First-principles data

Compound; Space group; Functional; Result
orthorhombic Yb₂CaLi₄As₂P₂; Immm, orthorhombic; r2SCAN meta-GGA; Yb spin moment magnitude (with SOC) 0.13 Bohr magnetons
rhombohedral CrRbTe₂; R3m, rhombohedral; r²SCAN+rVV10; "Cr spin moment magnitude (with SOC) 3.25 Bohr magnetons; Te spin moment magnitude (with SOC) 0.15 Bohr magnetons; total spin moment M_spin with spin–orbit coupling (SOC) 3.01 μB per formula unit"
monoclinic Sn₂Fe₂Y₂C; C2/m, monoclinic; r2SCAN meta-GGA; Fe spin moment magnitude (with SOC) 2.44 Bohr magnetons
monoclinic UK₃O₄; P2/c, monoclinic; r²SCAN+U; U spin moment magnitude (with SOC) 0.81 Bohr magnetons
Na8CmSi6O18; R-3m; r2SCAN meta-GGA; "Cm spin moment magnitude (with SOC) 5.44 Bohr magnetons; total spin moment M_spin with spin–orbit coupling (SOC) 5.81 μB per formula unit"
orthorhombic UPd₃Rb₂S₆; Fmmm, orthorhombic; r2SCAN meta-GGA; "U spin moment magnitude (with SOC) 1.67 Bohr magnetons; total spin moment M_spin with spin–orbit coupling (SOC) 1.89 μB per formula unit"
LaCo2SnN; Cmcm; r2SCAN meta-GGA; Co spin moment magnitude (with SOC) 1.11 Bohr magnetons
monoclinic UPbBr₆; C2/c, monoclinic; r²SCAN+rVV10; "U spin moment magnitude (with SOC) 1.82 Bohr magnetons; total spin moment M_spin with spin–orbit coupling (SOC) 1.90 μB per formula unit"
orthorhombic CrTaSi; Pnma, orthorhombic; r2SCAN meta-GGA; Cr spin moment magnitude (with SOC) 2.24 Bohr magnetons
Ba3Ti2TaO9; P-3m1; r²SCAN+U; "Ti spin moment magnitude (with SOC) 0.35 Bohr magnetons; total spin moment M_spin with spin–orbit coupling (SOC) 1.00 μB per formula unit"
orthorhombic NpSb₂; Cmce, orthorhombic; r²SCAN+rVV10; Np spin moment magnitude (with SOC) 3.56 Bohr magnetons
rhombohedral Sn₂V₃Ti₃; R32, rhombohedral; r2SCAN meta-GGA; V spin moment magnitude (with SOC) 1.52 Bohr magnetons
tetragonal IrCoSi; P4/nmm, tetragonal; r2SCAN meta-GGA; "Co spin moment magnitude (with SOC) 1.39 Bohr magnetons; Ir spin moment magnitude (with SOC) 0.38 Bohr magnetons; total spin moment M_spin with spin–orbit coupling (SOC) 1.68 μB per formula unit"
monoclinic MnPu₂Si₂; C2/m, monoclinic; r2SCAN meta-GGA; "Mn spin moment magnitude (with SOC) 3.58 Bohr magnetons; total spin moment M_spin with spin–orbit coupling (SOC) 7.13 μB per formula unit"
monoclinic Pt₆Rh₂Ru; C2/m, monoclinic; r2SCAN meta-GGA; "Ru spin moment magnitude (with SOC) 0.68 Bohr magnetons; Rh spin moment magnitude (with SOC) 0.13 Bohr magnetons"
Hf4TiZn3; P4/mmm; r2SCAN meta-GGA; Ti spin moment magnitude (with SOC) 1.21 Bohr magnetons
tetragonal U₂BaNa₂S₇; I4/mmm, tetragonal; r²SCAN+rVV10; U spin moment magnitude (with SOC) 1.07 Bohr magnetons
tetragonal In₅CrHf; P4/mmm, tetragonal; r2SCAN meta-GGA; Cr spin moment magnitude (with SOC) 3.43 Bohr magnetons
monoclinic CeNa₂SbS₄; P2/m, monoclinic; r2SCAN meta-GGA; Ce spin moment magnitude (with SOC) 0.98 Bohr magnetons
monoclinic V₂ULi₃S₆; C2/m, monoclinic; r2SCAN meta-GGA; "U spin moment magnitude (with SOC) 1.62 Bohr magnetons; V spin moment magnitude (with SOC) 2.20 Bohr magnetons; total spin moment M_spin with spin–orbit coupling (SOC) 6.91 μB per formula unit"
tetragonal Ir₃NiLa₂Si₄; P4̄m2, tetragonal; r2SCAN meta-GGA; Ni spin moment magnitude (with SOC) 0.35 Bohr magnetons
TlPdPuS3; Cmcm; r2SCAN meta-GGA; "Pd spin moment magnitude (with SOC) 0.35 Bohr magnetons; Pu spin moment magnitude (with SOC) 3.84 Bohr magnetons; S spin moment magnitude (with SOC) 0.15 Bohr magnetons"
tetragonal Pt₄CoV₅; P4/mmm, tetragonal; r2SCAN meta-GGA; Co spin moment magnitude (with SOC) 1.39 Bohr magnetons
rhombohedral NpCsF₆; R3̄, rhombohedral; r2SCAN meta-GGA; "Np spin moment magnitude (with SOC) 1.65 Bohr magnetons; total spin moment M_spin with spin–orbit coupling (SOC) 1.88 μB per formula unit"
UBr2F2; C2/m; r²SCAN+rVV10; "U spin moment magnitude (with SOC) 1.63 Bohr magnetons; total spin moment M_spin with spin–orbit coupling (SOC) 1.91 μB per formula unit"
MnAuI6; C2/m; r²SCAN+U+rVV10; "Mn spin moment magnitude (with SOC) 4.37 Bohr magnetons; total spin moment M_spin with spin–orbit coupling (SOC) 4.17 μB per formula unit"
tetragonal Ga₂CuPt₄Ni; P4/mmm, tetragonal; r2SCAN meta-GGA; Ni spin moment magnitude (with SOC) 0.74 Bohr magnetons
monoclinic UTl₂NaS₄; P2/m, monoclinic; r²SCAN+rVV10; U spin moment magnitude (with SOC) 1.08 Bohr magnetons
TlFeSe2; C2/m; r²SCAN+rVV10; Fe spin moment magnitude (with SOC) 3.24 Bohr magnetons
orthorhombic WV₆Ti; Amm2, orthorhombic; r2SCAN meta-GGA; Ti spin moment magnitude (with SOC) 0.16 Bohr magnetons
cubic PuYRa₂O₆; Fm3̄m, cubic; r²SCAN+U; Pu spin moment magnitude (with SOC) 2.59 Bohr magnetons
rhombohedral U₃PbRb₂S₈; R3m, rhombohedral; r²SCAN+rVV10; "U spin moment magnitude (with SOC) 1.76 Bohr magnetons; total spin moment M_spin with spin–orbit coupling (SOC) 5.65 μB per formula unit"